DFT results

Compound	Functional	Remark	Adatom–Cu bond length (shortest) at the lowest-barrier diffusion transition state [Å]	Transition-state height above the clean surface's topmost atom, for the lowest-barrier hop [Å]	Bader charge in the transition state (TS) of the easiest hop [e]	abs(μ_spin) on the adatom (Hirshfeld, easiest-hop saddle) [μB]
lone Ru adatom on the Ga-alloyed Cu(100) surface, with Ga in 25% of top-layer sites	r²SCAN+rVV10	the added element's arrangement is assumed	2.34	1.61	0.04	2.34